Simulation summary

* ScSb2Se4Br (space group #12): PBEsol (remark: doubtful) ε(0) 45.4
* Rb4KH5 (space group #166): PBEsol ε(0) 8.4
* CsLaS2 (space group #160): PBEsol ε(0) 12.9
* KCa2TaO5 (space group #71): r2SCAN ε(0) 22.0